Simulation summary

When an Y4LaAs5(100) slab (C2/m) (film thickness 11.9 Å) is calculated with rMS-RPBEl (remark: doubtful: the gap is so narrow that the bands may be crossed or inverted), the calculated minimum direct band gap is 0.410 eV.
We ran SevenNet-l3i5 (machine-learned potential) on the (100) surface of MgYSc (P4/nmm) (8.4 Å film) and found that its γ_surf is 0.82 J m⁻².
When RhClI2 (C2/m) is calculated with rVV10, the electron effective mass m* is 0.92 m_e.
When a neutral Y vacancy (14-fold site) in Y4Co4Ga (C2/m) (27-atom cell, from the pure elements) is calculated with SevenNet-l3i5 (machine-learned potential), the energy of formation is 2.43 eV.
When a V_{Sn}× center (site 1 of 2) in Sn2AgSb3 (Cc) (36-atom supercell, referenced to the pure elements) is calculated with GGA-PBEsol (remark: doubtful: a label or description may not fit the structure that was computed), the energy of formation is 1.04 eV.
We ran r²SCAN on VO2 (I4/m) and found that its lattice parameter a is 10.03 Å, its c-axis lattice parameter is 2.839 Å, its calculated density is 3.860 g/cm³, its mean distance to the closest neighbouring atom is 1.841 Å and its shortest nearest-neighbor distance is 1.829 Å. Experimentally, VO2 (I4/m) has a = 8.476, c = 3.824 Å (VO2 (A_H)). Experimentally, VO2 (P21/c) has a density of 4.65 g/cm³.
We ran PBEsol+SOC on a neutral Ca-on-Al antisite (12-fold site) in CaMn4Al8 (Immm) (26-atom cell) and found that its density of states N(E) averaged over approximately EF ± 0.4 eV is 0.800 states/eV per atom, its total spin moment per cell is 0.078 μB, its largest atomic spin magnetic moment is 0.076 μB and its max. abs. orbital moment on a single atom is 0.001 μB.
We ran mBEEF on a SnIrHf(110) slab (F-43m) (film thickness 11.1 Å) and found that its vacuum work function is 4.23 eV.